Simulation summary

compound  system  method  remark  result
the reaction Si2Cl6* → SiCl2SiCl3* + Cl* on Si-terminated tetragonal MoSi2(112) precovered with 3.2 N(CH3)2 per nm²  1.24 nm² cell  RPBE//rev-vdW-DF2  the barrier may be too low, as DFT didn't follow the whole path; the reactant is unbound in this method, so this means little  activation barrier from the adsorbed reactant 1.02 eV
cyclo[C(CHCHO)CHCHCHCH]* + * → cyclo[C(CHCH)CHCHCHCH]* + O* over Rh(100)  -  RPBE//rev-vdW-DF2  -  activation barrier from the adsorbed reactant 1.38 eV; energy of the transition state relative to the gas-phase reactant -1.26 eV